First-principles data

2H-WS2 [P63/mmc], Cl on S's site | HSE06 (remark: shallow levels aren't counted) | max. stable charge state 1 e | lowest stable charge state 0 e